{"formula": "the gas-phase dissociative electron attachment e⁻ + MoFCl2 → MoCl2⁻ + F", "xc": "PBE0-D3(BJ)//ωB97X-D3(BJ)", "remark": "not checked against measurements", "thermochemical threshold energy at 0 K [eV]": 2.74}
{"formula": "gas-phase dissociative ionization e⁻ + Si(NEtMe)(OMe)2 → Si(OMe)2⁺ + NEtMe + 2 e⁻", "xc": "ωB97M-V//ωB97X-D3(BJ)", "remark": "not checked against measurements", "thermochemical threshold energy at 0 K [eV]": 10.34}
{"formula": "dissociative electron ionisation of an isolated P(SH)₃ molecule into P(SH)₂⁺, neutral SH and 2 outgoing electrons", "xc": "r2SCAN-D4//ωB97X-D3(BJ)", "remark": "not checked against measurements", "thermochemical threshold energy at 0 K [eV]": 9.87}
{"formula": "gas-phase dissociative ionization e⁻ + GaMe2(iPr) → GaMe(iPr) + CH3⁺ + 2 e⁻", "xc": "PBE0-D3(BJ)//ωB97X-D3(BJ)", "remark": "not checked against measurements", "thermochemical threshold energy at 0 K [eV]": 13.08}
{"formula": "gas-phase dissociative ionization e⁻ + SnMe3(NH2) → SnMe2(NH2)⁺ + CH3 + 2 e⁻", "xc": "B2GP-PLYP-D3(BJ)//ωB97X-D3(BJ)", "remark": "not checked against measurements", "thermochemical threshold energy at 0 K [eV]": 8.95}
{"formula": "the gas-phase dissociative electron attachment e⁻ + WI → W⁻ + I", "xc": "PBE0-D3(BJ)//ωB97X-D3(BJ)", "remark": "not checked against measurements; includes a large, rough spin-orbit shift", "thermochemical threshold energy at 0 K [eV]": 2.14}
{"formula": "gas-phase dissociative electron attachment e⁻ + InMe2(NMe2) → InMe2 + NMe2⁻", "xc": "B2GP-PLYP-D3(BJ)//ωB97X-D3(BJ)", "remark": "not checked against measurements", "thermochemical threshold energy at 0 K [eV]": 2.26}
{"formula": "dissociative electron ionisation of isolated Rh(PF₃)₂ (products: Rh(PF₃), PF₃⁺, 2 e⁻)", "xc": "PBE0-D3(BJ)//ωB97X-D3(BJ)", "remark": "not checked against measurements", "thermochemical threshold energy at 0 K [eV]": 12.76}
{"formula": "gas-phase dissociative electron attachment e⁻ + GeH2(OMe) → GeH2⁻ + OCH3", "xc": "ωB97M-V//ωB97X-D3(BJ)", "remark": "not checked against measurements", "thermochemical threshold energy at 0 K [eV]": 1.50}
{"formula": "electron-impact fragmentation of SnCl₂(OH) gas into the cation SnCl(OH)⁺ and the atomic anion Cl⁻", "xc": "r2SCAN-D4//ωB97X-D3(BJ)", "remark": "not checked against measurements", "thermochemical threshold energy at 0 K [eV]": 8.00}
{"formula": "gas-phase dissociative electron attachment e⁻ + SnMe3(OSiH3) → SnMe3 + SiH3O⁻", "xc": "PBE0-D3(BJ)//ωB97X-D3(BJ)", "remark": "not checked against measurements", "thermochemical threshold energy at 0 K [eV]": 1.16}
{"formula": "dissociative electron ionisation of isolated CuCl(C₂H₄) (products: CuCl, C₂H₄⁺, 2 e⁻)", "xc": "r2SCAN-D4//ωB97X-D3(BJ)", "remark": "not checked against measurements", "thermochemical threshold energy at 0 K [eV]": 12.21}
{"formula": "dissociative electron attachment to gas-phase TiCl₂Br₂ yielding TiClBr₂⁻ + Cl", "xc": "CCSD(T)//ωB97X-D3(BJ)", "remark": "not checked against measurements; a large triples correction", "thermochemical threshold energy at 0 K [eV]": 1.86}
{"formula": "the gas-phase dissociative electron attachment e⁻ + TaCl4(O2CH) → TaCl4⁻ + O2CH", "xc": "PBE0-D3(BJ)//ωB97X-D3(BJ)", "remark": "not checked against measurements; a ground state's spin is unsure", "thermochemical threshold energy at 0 K [eV]": 2.27}
{"formula": "the gas-phase ion-pair formation e⁻ + AlCl3(NCMe) → AlCl2(NCMe)⁺ + Cl⁻ + e⁻", "case": "NCMe: acetonitrile", "xc": "PBE0-D3(BJ)//ωB97X-D3(BJ)", "remark": "not checked against measurements", "thermochemical threshold energy at 0 K [eV]": 7.43}
{"formula": "the gas-phase dissociative electron attachment e⁻ + AlCl2(SMe) → AlCl(SMe)⁻ + Cl", "xc": "r2SCAN-D4//ωB97X-D3(BJ)", "remark": "not checked against measurements", "thermochemical threshold energy at 0 K [eV]": 3.05}
{"formula": "gas-phase ion-pair formation e⁻ + GeMe3(O2CH) → GeMe3⁺ + O2CH⁻ + e⁻", "xc": "r2SCAN-D4//ωB97X-D3(BJ)", "remark": "not checked against measurements", "thermochemical threshold energy at 0 K [eV]": 7.37}
{"formula": "gas-phase dissociative electron attachment e⁻ + AlMe2(OiPr) → AlMe(OiPr) + CH3⁻", "xc": "B2GP-PLYP-D3(BJ)//ωB97X-D3(BJ)", "remark": "not checked against measurements", "thermochemical threshold energy at 0 K [eV]": 3.50}
{"formula": "the gas-phase dissociative electron attachment e⁻ + PFBr2 → PFBr + Br⁻", "xc": "B2GP-PLYP-D3(BJ)//ωB97X-D3(BJ)", "remark": "not checked against measurements", "thermochemical threshold energy at 0 K [eV]": -0.53}
{"formula": "gas-phase dissociative electron attachment e⁻ + RhMeF2 → RhF2⁻ + CH3", "xc": "PBE0-D3(BJ)//ωB97X-D3(BJ)", "remark": "not checked against measurements", "thermochemical threshold energy at 0 K [eV]": -0.60}
{"formula": "the gas-phase dissociative electron attachment e⁻ + IrCp(CO)(N2) → IrCp(N2)⁻ + CO", "xc": "PBE0-D3(BJ)//ωB97X-D3(BJ)", "remark": "not checked against measurements", "thermochemical threshold energy at 0 K [eV]": 1.69}
{"formula": "O-atom loss on electron ionization of gaseous MoO₂H₂ (products: Mo(O)H₂⁺ + O + 2 e⁻)", "xc": "ωB97M-V//ωB97X-D3(BJ)", "remark": "not checked against measurements", "thermochemical threshold energy at 0 K [eV]": 14.61}
{"formula": "F-atom loss on electron ionization of gaseous WH₂F₄ (products: WH₂F₃⁺ + F + 2 e⁻)", "xc": "r2SCAN-D4//ωB97X-D3(BJ)", "remark": "not checked against measurements", "thermochemical threshold energy at 0 K [eV]": 13.52}
{"formula": "the gas-phase dissociative ionization e⁻ + Hf(MeCp) → Hf + MeCp⁺ + 2 e⁻", "xc": "ωB97M-V//ωB97X-D3(BJ)", "remark": "not checked against measurements; an atom's spin-orbit lowering may be too small; a ground state's spin is unsure", "thermochemical threshold energy at 0 K [eV]": 12.14}
{"formula": "electron-impact fragmentation of Hf(GeH₃)Cl₃ gas into the cation Hf(GeH₃)Cl₂⁺ and the atomic anion Cl⁻", "xc": "ωB97M-V//ωB97X-D3(BJ)", "remark": "not checked against measurements", "thermochemical threshold energy at 0 K [eV]": 9.21}
{"formula": "reaction Ni(NH₃)(g) + e⁻ → Ni⁻(g) + NH₃(g)", "xc": "r2SCAN-D4//ωB97X-D3(BJ)", "remark": "not checked against measurements; a ground state's spin is unsure", "thermochemical threshold energy at 0 K [eV]": -0.29}
{"formula": "gas-phase EI fragmentation pathway SO₂Br₂ + e⁻ → SO₂Br + Br⁺ + 2e⁻", "xc": "B2GP-PLYP-D3(BJ)//ωB97X-D3(BJ)", "remark": "not checked against measurements", "thermochemical threshold energy at 0 K [eV]": 13.44}
{"formula": "W⁻ + F channel of DEA to gaseous WF", "xc": "B2GP-PLYP-D3(BJ)//ωB97X-D3(BJ)", "remark": "not checked against measurements", "thermochemical threshold energy at 0 K [eV]": 4.46}
{"formula": "gas-phase ion-pair formation e⁻ + GaMe(NMe3) → Ga(NMe3)⁺ + CH3⁻ + e⁻", "xc": "B2GP-PLYP-D3(BJ)//ωB97X-D3(BJ)", "remark": "not checked against measurements", "thermochemical threshold energy at 0 K [eV]": 7.28}
{"formula": "gas-phase dissociative electron attachment e⁻ + Rh(EtCp) → Rh + EtCp⁻", "xc": "ωB97M-V//ωB97X-D3(BJ)", "remark": "not checked against measurements; a ground state's spin is unsure; an atom's spin-orbit lowering may be too small", "thermochemical threshold energy at 0 K [eV]": 1.56}
{"formula": "the gas-phase dissociative electron attachment e⁻ + NHBr → NH + Br⁻", "xc": "ωB97M-V//ωB97X-D3(BJ)", "remark": "not checked against measurements", "thermochemical threshold energy at 0 K [eV]": -1.14}
{"formula": "gas-phase dissociative ionization e⁻ + MoO2(OMe)2 → MoO2(OMe)⁺ + OCH3 + 2 e⁻", "xc": "CCSD(T)//ωB97X-D3(BJ)", "remark": "not checked against measurements; some of this molecule's thresholds have a large triples correction", "thermochemical threshold energy at 0 K [eV]": 12.74}